{"compound": "the reaction Co(CH2CHCH2)(CO)3(g) + 1/2 CH3OH(g) → Co(s) + 3/2 CH2CCH2(g) + 3/2 CO2(g) + 1/2 HCHO(g)", "method": "ωB97M-V with measured sublimation enthalpies", "remark": "this method missed its lab check", "reaction enthalpy ΔH at T = 298 K [eV]": 0.07}
{"compound": "reaction 5 Sc(N(CH3)2)3(g) + 9/2 SiCl4(g) → Sc5Si3(s) + 11 CH3NCH2(g) + 3/2 SiCl2(g) + 4 HCN(g) + 4 CH4(g) + 15 HCl(g)", "method": "ωB97M-V with measured sublimation enthalpies and rev-vdW-DF2's formation energy of the solid", "remark": "this method missed its lab check", "reaction enthalpy ΔH at T = 298 K [eV]": 26.52}
{"compound": "overall reaction Ti(N(CH3)2)4(g) + 6 SiH2Cl2(g) → TiSi2(s) + 4 SiHCl3(g) + 4 CH3NCH2(g) + 6 H2(g)", "method": "CCSD(T) with measured sublimation enthalpies and rev-vdW-DF2's formation energy of the solid", "reaction enthalpy ΔH at T = 298 K [eV]": 3.56}
{"compound": "molybdenum film growth reaction Mo(C6H6)2(g) + 6 NH3(g) → Mo(s) + 6 HCN(g) + 6 CH4(g)", "method": "ωB97M(2) with measured sublimation enthalpies", "remark": "the same calculation in ωB97M-V missed its lab check", "reaction enthalpy ΔH at T = 298 K [eV]": 3.40}
{"compound": "conversion of Ni(CO)4(g) + 2 SiH3Cl(g) into NiSi(s) + SiH2Cl2(g) + 4 CO(g) + 2 H2(g)", "method": "CCSD(T) with measured sublimation enthalpies and rev-vdW-DF2's formation energy of the solid", "reaction enthalpy ΔH at T = 298 K [eV]": 0.48}
{"compound": "reaction Ir(EtCp)(chd)(g) + 7/2 N2H4(g) → Ir(s) + C6H6(g) + 7 HCN(g) + 9 H2(g)", "system": "chd: 1,3-cyclohexadiene", "method": "CCSD(T) with measured sublimation enthalpies", "reaction enthalpy ΔH at T = 298 K [eV]": 5.04}
{"compound": "the reaction WF6(g) + 3 HCHO(g) → W(s) + 3 CO(g) + 6 HF(g)", "method": "ωB97M(2) with measured sublimation enthalpies", "remark": "the same calculation in ωB97M-V missed its lab check", "reaction enthalpy ΔH at T = 298 K [eV]": 2.20}
{"compound": "reaction 2 NiCp(NO)(g) + 15/2 Al(CH3)2Cl(g) → Ni2Al3(s) + 2 AlCp(g) + 5/2 AlCl3(g) + 2 CO(g) + 3 H2(g) + N2(g) + 13 CH3(g)", "method": "ωB97M(2) with measured sublimation enthalpies and rev-vdW-DF2's formation energy of the solid", "remark": "the same calculation in ωB97M-V missed its lab check", "reaction enthalpy ΔH at T = 298 K [eV]": 21.24}